Calculated properties

Mo3SSe4Te (space group Cm), -3.6% biaxial strain in the (100) plane by PET-OMat-S+D3(BJ) (machine-learned potential) (remark: without LO-TO splitting) -> highest phonon wavenumber at q = 0 (without LO–TO splitting) 409 1/cm
MoW2Ta3 (space group Cmm2, no. 35) by MACE-MPA-0 (machine-learned potential) -> volume per atom 17.0 A^3/atom
ZnMg6S2Se5 (space group R3m, no. 160) by PBE0 -> calculated band gap E_g 3.74 eV
CuBaAs (space group P-6m2, no. 187) by PET-OMAD-S (machine-learned potential) -> heat of formation -0.74 eV/atom
KAuF6 (potassium hexafluoroaurate) (space group R-3, no. 148), on the lattice of RbAuF6 by GGA-PBEsol -> lowest zone-center optical phonon frequency (negative if imaginary) 36.14 1/cm, average high-frequency dielectric constant 2.367, static refractive index n(0) averaged over directions 1.538, Δn (n_e − n_o) 0.039
Zr3HfC (space group Pm-3m, no. 221) by SCAN -> volume per atom 19.5 A^3/atom
ordered Cd0.5Mg0.5S (space group Pmn2_1, no. 31) by r²SCAN -> static k value 7.5
KCsSe (space group P4/nmm, no. 129) by GGA-PBEsol -> static refractive index n(0) averaged over directions 1.979, Δn (n_e − n_o) 0.054
Y2TeSeF2 (space group C2/m, no. 12), +0.5% biaxial strain in the (010) plane by GGA-PBEsol (remark: without LO-TO splitting) -> highest phonon wavenumber at q = 0 (without LO–TO splitting) 432 1/cm
Fe2RuOsP8 (space group C2/m, no. 12), +2% uniaxial strain along [001], other dimensions held by r²SCAN -> calculated band gap E_g 0.61 eV
Li2SnO3 (space group Cmmm), +2.4% uniaxial strain along [100], other dimensions held by LDA (remark: without LO-TO splitting) -> highest phonon wavenumber at q = 0 (without LO–TO splitting) 618 1/cm
YGe3 (space group Cmcm, no. 63) by HSE (remark: without LO-TO splitting) -> highest phonon wavenumber at q = 0 (without LO–TO splitting) 256 1/cm
YGaCu2Te4 (space group P2/m) by HSE -> volume per atom 27.5 A^3/atom
Au2ScMgSi2 (space group P-6m2, no. 187) by r²SCAN -> a 4.190 angstrom, lattice parameter c 6.897 angstrom, D_calc 8.225 g/cm^3, average nearest-neighbor distance 2.596 angstrom
KAsF4 (space group C2, no. 5), +0.75% biaxial strain in the (001) plane by GGA-PBEsol (remark: without LO-TO splitting) -> highest phonon wavenumber at q = 0 (without LO–TO splitting) 589 1/cm
Ca3SbBr3 (space group Pm-3m, no. 221) by SCAN -> calculated band gap E_g 2.02 eV
BaPtNi (space group Imma) by MACE-MPA-0 (machine-learned potential) -> volume per atom 20.6 A^3/atom
NiHfP (space group P-6m2, no. 187), -1.2% biaxial strain in the (0001) plane by HSE -> density of states within about 0.2 eV of the Fermi energy 0.414 states/eV per atom, mean Fermi velocity ⟨v_F⟩ 5.465 10⁵ m/s, strain energy per atom 6.115 meV atom⁻¹, average in-plane stress (tensile positive) -5.739 GPa
In3AlSb3As (space group Pmm2) by GGA-PBEsol -> polycrystalline P-wave velocity 3.833 km s⁻¹, transverse wave speed c_T in a polycrystalline solid 2.092 km s⁻¹, θ_D^el 220.3 K
PdZrTe4 (space group P-3m1, no. 164) by GGA-PBEsol -> electron-phonon resistivity at 300 K 38.7 μΩ·cm
Al4TaSc (space group F-43m, no. 216) by BEEF-vdW -> density of states within about 0.2 eV of the Fermi energy 0.278 states/eV per atom
ZrGd3O (space group P-4m2, no. 115) by GGA-PBEsol -> a 4.798 angstrom, lattice parameter c 4.792 angstrom, D_calc 8.717 g/cm^3, average nearest-neighbor distance 2.595 angstrom, d_min(O–first shell) 2.396 angstrom, longest O bond length in the first coordination shell 2.399 angstrom
AlYN2 (space group P3m1, no. 156) by PET-OMat-S (machine-learned potential) -> heat of formation -1.27 eV/atom
CuV2O6 (space group P-1) by HSE -> calculated band gap E_g 2.97 eV
In4Ag3CdSr4 (space group Pm, no. 6) by GGA-PBEsol -> heat of formation -0.42 eV/atom
AgNaSn2Cl6 (space group R3) by r²SCAN -> hole effective mass (harmonic mean over directions) 5.926 m_e
Hf2Ta3VC4 (space group C2) by GGA-PBEsol (remark: doubtful: it relaxed to a cell whose proportions differ from the given one's by over 8%) -> volume per atom 13.1 A^3/atom
In2HgZnF10 (space group P-1, no. 2) by GGA-PBEsol -> calculated band gap E_g 2.19 eV
HgCs2F5 (space group P4/mmm, no. 123) by PET-MAD-S 1.6 (machine-learned potential) -> lowest zone-center optical phonon frequency (negative if imaginary) 42.46 1/cm
ZnSr2O3 (space group Immm, no. 71) by DD-r2SCANH -> calculated minimum direct energy gap 4.736 eV
HgPd5 (space group Cmmm, no. 65) by r2SCAN+SOC -> density of states within about 0.2 eV of the Fermi energy 1.134 states/eV per atom
Cd5SeTe4 (space group I-4) by r²SCAN (remark: without LO-TO splitting) -> highest phonon wavenumber at q = 0 (without LO–TO splitting) 171 1/cm